| Crystal | System | Theory | Remark | Energy of the molecule beside the bond before it reacts (relative to the free gas and the empty glass) [eV] |
|---|---|---|---|---|
| vitreous GeSe | reaction Ge-Se + H2 → Ge-H + H-Se of one molecule with one Ge-Se bond, attack at the Ge of one GeSe3 unit, 2.52 Å bond taken as typical, leaving Se shared by 2 Ge with a bridging angle of 109° | r2SCAN on r2SCAN+rVV10 geometries | not checked against measurements; a learned potential made the glass; includes a lasting rearrangement of the glass | 0.32 |